We ran HISS on the point defect Te_{O} in cubic indium oxide (net spin 0 μB at charge +4 and 1 μB at charge +3) (remark: it has rearranged away from the named sites; one charge is never the lowest (negative U); the host also self-traps holes; such values missed their lab check) and found that its emission width at 0 K (hole capture at charge +3) is 0.45 eV.

We ran r²SCAN+rVV10 on the band of the bend of CH bonded to two C and Pt (mixed with the C-C stretch of CH bonded to two C and Pt; antisymmetric deformation of CH3 bonded to Pt; the highest in wavenumber of 5 such; one mode per cell) at the reacting site after the step Pt(MeCp)Me3 → C9H15Pt* + H* (Pt(MeCp)Me3 dissociates at a C-H bond of the ring's methyl) on Ru(0001) with 0.25 ML of O in hcp hollows, (2×2) (1.0 nm² cell) (remark: the product may have lower forms) and found that its share of the named motion in the band is 46 %.